Q: What does r²SCAN give for ScCu4Sn [F-43m, #216]?
A: The density of states N(E) averaged over approximately EF ± 0.4 eV is 0.573 states/eV per atom.

Task: estimate the rev-vdW-DF2 result for TiNbCoNiCu2 [P-3m1] (2 + 2 superlattice).
Answer: density of states N(E) averaged over approximately EF ± 0.4 eV 0.906 states/eV per atom

Task: estimate the r²SCAN result for Pt2CoNi2Al3 [R3m].
Answer: density of states N(E) averaged over approximately EF ± 0.4 eV 0.837 states/eV per atom, spin polarization near the Fermi level -44.86 % and largest atomic spin magnetic moment 1.870 Bohr magnetons

Q: What does r²SCAN give for Ta2Mo3W3 [Pmmm] (1 + 1 superlattice)?
A: The density of states N(E) averaged over approximately EF ± 0.4 eV is 0.420 states/eV per atom.

Q: What does LDA give for NbMoWAl [P4/mmm, #123] (2 + 2 superlattice)?
A: The density of states N(E) averaged over approximately EF ± 0.4 eV is 0.839 states/eV per atom.

Task: estimate the LDA result for HfNbSeSTe2 [P3m1, #156] (1 + 1 superlattice).
Answer: density of states N(E) averaged over approximately EF ± 0.4 eV 0.500 states/eV per atom

Task: estimate the r²SCAN result for Hf2CoIrNi2Si6 [R3m, #160] (2 + 2 superlattice).
Answer: density of states N(E) averaged over approximately EF ± 0.4 eV 0.307 states/eV per atom

Task: estimate the AM05 result for ScHfRuCo [P4mm, #99].
Answer: density of states N(E) averaged over approximately EF ± 0.4 eV 0.473 states/eV per atom, spin polarization near the Fermi level 3.74 % and largest atomic spin magnetic moment 0.313 Bohr magnetons

Q: What does MVS give for Ni2BiSb [Amm2]?
A: The density of states N(E) averaged over approximately EF ± 0.4 eV is 0.545 states/eV per atom.

Task: estimate the LDA result for SrNiRuGe2 [I-4m2].
Answer: density of states N(E) averaged over approximately EF ± 0.4 eV 0.461 states/eV per atom

Task: estimate the HSE06 result for Ca2Ni3CuGe2 [P3m1, #156].
Answer: density of states N(E) averaged over approximately EF ± 0.4 eV 0.384 states/eV per atom

Task: estimate the LDA result for FeN2 [Pnnm, #58].
Answer: density of states N(E) averaged over approximately EF ± 0.4 eV 0.874 states/eV per atom

Task: estimate the N12 result for SrAuSnPb [C2/m, #12] (2 + 2 superlattice).
Answer: density of states N(E) averaged over approximately EF ± 0.4 eV 0.419 states/eV per atom

Q: What does r²SCAN give for Al2SbAs [P-6m2, #187] (3 + 3 superlattice)?
A: The density of states N(E) averaged over approximately EF ± 0.4 eV is 0.294 states/eV per atom.

Task: estimate the GGA-PBEsol result for Ni2B [I4/mcm, #140].
Answer: density of states N(E) averaged over approximately EF ± 0.4 eV 0.648 states/eV per atom

Task: estimate the GGA-PBEsol result for Hf2IrPdSi2 [P21/c, #14] (2 + 2 superlattice).
Answer: density of states N(E) averaged over approximately EF ± 0.4 eV 0.455 states/eV per atom

Task: estimate the optB88-vdW result for Nb2NiPtGe2 [Pmc21] (1 + 1 superlattice).
Answer: density of states N(E) averaged over approximately EF ± 0.4 eV 0.622 states/eV per atom

Task: estimate the LDA result for HfZrNi2Si4 [P4mm].
Answer: density of states N(E) averaged over approximately EF ± 0.4 eV 0.615 states/eV per atom

Q: What does MS-PBEl give for MnRuAs4 [P2/m, #10]?
A: The density of states N(E) averaged over approximately EF ± 0.4 eV is 0.300 states/eV per atom, the spin polarization near the Fermi level is -45.75 % and the largest atomic spin magnetic moment is 2.485 Bohr magnetons.

Task: estimate the LDA result for TiFe2Ga [P4/mmm, #123].
Answer: density of states N(E) averaged over approximately EF ± 0.4 eV 1.085 states/eV per atom and largest atomic spin magnetic moment 0.371 Bohr magnetons

Q: What does HSE06 give for NbAlCo4 [F-43m, #216] (1 + 1 superlattice)?
A: The density of states N(E) averaged over approximately EF ± 0.4 eV is 0.582 states/eV per atom.

Q: What does GAM give for HfZrTi2Ir2 [Pmma, #51] (2 + 2 superlattice)?
A: The density of states N(E) averaged over approximately EF ± 0.4 eV is 0.791 states/eV per atom.

Q: What does vdW-DF-cx give for La2Ir2AlGa2 [Cm, #8]?
A: The density of states N(E) averaged over approximately EF ± 0.4 eV is 0.602 states/eV per atom.

Task: estimate the WC result for WNiRh [Amm2] (1 + 1 superlattice).
Answer: density of states N(E) averaged over approximately EF ± 0.4 eV 0.702 states/eV per atom

Q: What does GGA-PBEsol give for TaNbWAl [P4/mmm, #123] (4 + 4 superlattice) (remark: doubtful: the k-mesh, or the interpolation on it, may be too coarse)?
A: The density of states N(E) averaged over approximately EF ± 0.4 eV is 0.682 states/eV per atom.

Task: estimate the revTPSS result for Zr6CdIn [F4132, #210] (2 + 2 superlattice) (remark: doubtful: the average over energy may be far from the value at the Fermi level itself, and can even change the other way).
Answer: density of states N(E) averaged over approximately EF ± 0.4 eV 1.009 states/eV per atom

Q: What does r²SCAN give for Y2Co3RuSi2Ge2 [Pm, #6] (2 + 2 superlattice)?
A: The density of states N(E) averaged over approximately EF ± 0.4 eV is 0.493 states/eV per atom and the spin polarization near the Fermi level is 11.19 %.

Q: What does HSE06+D3(BJ) give for TaNbS4 [P-3m1, #164] (1 + 1 superlattice)?
A: The density of states N(E) averaged over approximately EF ± 0.4 eV is 0.383 states/eV per atom, the GH is 49.63 GPa, the Young's modulus E in the Hill approximation is 116.7 GPa, the C11 is 202.5 GPa, the C12 is 33.27 GPa and the C13 is 12.88 GPa.

Q: What does optB88-vdW give for YTi2Co [P21/m, #11]?
A: The density of states N(E) averaged over approximately EF ± 0.4 eV is 1.279 states/eV per atom.

Task: estimate the LDA result for MnFeNi4Ga2 [P4/mmm, #123].
Answer: density of states N(E) averaged over approximately EF ± 0.4 eV 0.702 states/eV per atom, spin polarization near the Fermi level -42.52 % and largest atomic spin magnetic moment 3.395 Bohr magnetons

Q: What does SG4 give for Au3InBi2 [I4/mmm, #139]?
A: The density of states N(E) averaged over approximately EF ± 0.4 eV is 0.497 states/eV per atom.

Task: estimate the HSEsol result for CrMoP2 [P-3m1, #164] (1 + 1 superlattice).
Answer: density of states N(E) averaged over approximately EF ± 0.4 eV 0.319 states/eV per atom, GH 177.0 GPa, Young's modulus E in the Hill approximation 427.4 GPa, highest Γ-point phonon frequency of the simulation cell 476.9 cm-1, νH 0.208 and longitudinal acoustic velocity (polycrystalline average) 8.375 km s⁻¹